[HSE06+D3(BJ)] interstitial hydrogen close to the interface of a-HfO2 on 1L WSe2, 0.3 Å into monolayer WSe2 from interface 1, bonded to 1 O in charge state +1 and to 1 Hf in charge state -1 (remark: one site in one model): minimum bond length at the H atom (H–Hf bond), charge state -1 = 1.875 Å, IAO charge of the H atom, charge state -1 = -0.35 e